[rev-vdW-DF2] SiH3SiH2 on the CH3-modified NbSi2(10-12) slab (silicon termination, initial CH3 surface density 7.8 per nm²), surface cell area 1.53 nm² (remark: the surface itself rearranges; the layer rearranges into a higher form than its reference, and a lower one may exist; may include a further rebuilding of the surface): d_min(Si–Nb), adsorbate Si to surface Nb = 2.62 angstrom, minimum Si-Si bond length between adsorbate and surface = 2.69 angstrom, d_min(H–Nb), adsorbate H to surface Nb = 1.89 angstrom, longest Si-H bond length in the adsorbate = 1.70 angstrom, Si–Si bond distance in the adsorbate = 2.40 angstrom